Calculated properties

Al₂BiSb in R3m / r2SCAN+rVV10 (remark: with spin-orbit coupling) / formation energy ΔEcp relative to the most competing phases: 37 meV/atom
Rb₄Pd₂PoSe₂S in Pmm2 / vdW-DF3-opt2 / formation energy ΔEcp relative to the most competing phases: 29 meV/atom
LiZnTiWO₆ in R3 / r2SCAN+rVV10 / formation energy ΔEcp relative to the most competing phases: 73 meV/atom / density of states at the Fermi energy: 0.29 per eV per atom
Zr₄BeB₇ in P6̄m2 / r2SCAN / formation energy ΔEcp relative to the most competing phases: 34 meV/atom / cohesive energy (E_coh): 6.77 eV atom⁻¹ / density of states at the Fermi energy: 0.18 per eV per atom
K₂ZrSb₂Se₆ in C2/m / r2SCAN+rVV10 / formation energy ΔEcp relative to the most competing phases: -2 meV/atom
BaAgCuSiTe₄ in P3₁ / r2SCAN / formation energy ΔEcp relative to the most competing phases: 18 meV/atom
Ca2Th3BAs3 in P63/mcm / r2SCAN / formation energy ΔEcp relative to the most competing phases: 153 meV/atom / density of states at the Fermi energy: 0.78 per eV per atom
ordered KIn₀.₅Ga₀.₅Sn₂ in Cc / r2SCAN / formation energy ΔEcp relative to the most competing phases: -5 meV/atom